Calculated properties

formula & space group & theory & remark & result \\
\hline
Tl2ZrSe3 & P21/m & r²SCAN+rVV10 & - & C44 23.8 GPa; C55 26.1 GPa; C66 16.4 GPa; C15 7.3 GPa; C25 -11.2 GPa; C35 2.8 GPa \\
Cu4BrCl5 & Pmmn & r²SCAN+U & - & formation energy -0.67 eV atom⁻¹ \\
cubic AgCu₇F₁₂ & Im3̄ & DFT (r2SCAN) & - & formation energy -1.57 eV atom⁻¹ \\
orthorhombic Rb₃CuBr₅ & Ibam & r²SCAN+rVV10 & - & formation energy -1.46 eV atom⁻¹ \\
orthorhombic ZrNi & Pmma & DFT (r2SCAN) & - & plasma energy ħω_p 4.16 eV; rms band velocity at the Fermi level 4.59 ×10⁵ m/s; ρ0 × λ 13.7 ×10⁻¹⁶ Ω m²; minimum plasma energy ħω_p 3.38 eV; maximum plasma frequency 4.97 eV; electrical resistivity times electron mean free path (ρ·λ) for transport along the best axis 9.73 ×10⁻¹⁶ Ω m² \\
orthorhombic Ca₂Pt₃Sn₅ & Pnma & DFT (r2SCAN) & - & C44 41.8 GPa; C55 38.0 GPa; C66 47.9 GPa \\
trigonal HfZr₃Sn₂N₂ & P3m1 & DFT (r2SCAN) & metallic, and in good metals electrons carry most of the heat & electronic thermal conductivity LσT at 300 K (Wiedemann–Franz) 36 W/(m K); Pugh's ductility index (B/G) 1.89; speed of sound (longitudinal) 5.44 km/s; transverse elastic wave velocity vt 3.03 km/s; mean acoustic wave velocity 3.37 km/s; Debye temperature 390 K; minimum lattice contribution to the thermal conductivity 0.96 W/(m K) \\
monoclinic Ca₂GaGeAs & P2₁/m & r²SCAN+rVV10 & - & minimum gallium–arsenic bond distance d_min 2.36 Å; minimum gallium–germanium bond distance d_min 2.48 Å; minimum calcium–arsenic bond distance d_min 2.86 Å \\